DFT (r2SCAN) run on Sc5RhPt4 (space group #123) finished: mean Bader charge (Sc) = 1.66 e, mean Bader charge (Rh) = -1.56 e, mean Bader charge (Pt) = -1.69 e
DFT (r2SCAN) run on Lu3Ni7B2 (space group P63/mmc) finished: mean Bader charge (Lu) = 1.50 e, mean Bader charge (Ni) = -0.54 e, mean Bader charge (B) = -0.35 e